Calculated properties

MoAlB4 (No. 71)
functional: r2SCAN meta-GGA
wavelength (dip in reflectance): 460 nm
reflectance (dip in reflectance): 37 %

Sc7CCl12 (No. 146)
functional: r2SCAN meta-GGA
field gradient Vzz (C): 0.02 ×10²¹ V/m²

KLuNiO3 (No. 63)
functional: HSE06 hybrid DFT
calculated band gap: 3.42 eV

Ca2TaWN5 (No. 36)
functional: r2SCAN meta-GGA
cohesive energy with spin-orbit coupling: 5.95 eV/atom

ScMnZn11 (No. 12)
functional: r2SCAN meta-GGA
nearest neighbours (Zn–Zn): 2.52 Å
nearest neighbours (Mn–Zn): 2.55 Å
nearest neighbours (Sc–Zn): 3.05 Å

MnGa2Br6Cl2 (No. 12)
functional: r2SCAN+U+rVV10
energy above hull: 0.0 meV/atom
density: 3.77 g/cm³

LaAg8Ga4 (No. 139)
functional: r2SCAN meta-GGA
reflectance (450 nm): 63 %
reflectance (550 nm): 68 %
reflectance (633 nm): 69 %
reflectance (650 nm): 70 %

C16H20BrN (P21)
functional: r2SCAN+rVV10
nearest neighbours (C–H): 1.08 Å
nearest neighbours (C–N): 1.29 Å
nearest neighbours (C–C): 1.38 Å
nearest neighbours (C–Br): 1.91 Å

Ca4PtZn (C2/c)
functional: r2SCAN meta-GGA
plasma frequency: 2.86 eV
rms Fermi velocity: 3.79 ×10⁵ m/s
resistivity times mean free path: 24.9 ×10⁻¹⁶ Ω m²
lowest plasma frequency: 2.51 eV
highest plasma frequency: 3.19 eV
resistivity times mean free path along best axis: 20.8 ×10⁻¹⁶ Ω m²

Ac2NCl3 (Ibam)
functional: r2SCAN+rVV10
mean Bader basin volume (Ac): 24.6 Å³
mean Bader basin volume (N): 16.3 Å³
mean Bader basin volume (Cl): 30.9 Å³

C6H7N2NaO6 (No. 2)
functional: r2SCAN+rVV10
mean Bader charge (Na): 0.89 e
mean Bader charge (C): 0.98 e
mean Bader charge (O): -1.27 e
mean Bader charge (N): -1.29 e
mean Bader charge (H): 0.49 e

ordered Sn0.5Si3.5N5 (No. 7)
functional: r2SCAN meta-GGA
energy of formation: -1.06 eV/atom